When P substituting for Co at the coincidence interface of Si-terminated CoSi2(111) with N-terminated wurtzite AlN(000-1) (substituting for Co 1.1 Å from the interface plane, one solute atom per 1.10 nm², matched at 9:13 surface cells, rotated by 13.9°, AlN strained by 0.7% and 0.7%) is calculated with r²SCAN (remark: not checked against measurements; an idealized interface, with no sites tried inside the AlN), the segregation energy from a substitutional site in bulk CoSi2 (negative if bound) is -0.17 eV.
We ran RPBE on P on a Si site at the Si-terminated CoSi2(111)/bcc Ta(110) coincidence interface (one solute per 1.22 nm² of interface, lattice-matched at 5:8 surface cells with a 24.7° twist, mismatch strain of 0.5% and -1.5% taken up by Ta) (remark: not checked against measurements; an idealized interface, with no sites tried inside the Ta) and found that its segregation energy from a substitutional site in bulk CoSi2 (negative if bound) (most stable site) is -0.55 eV.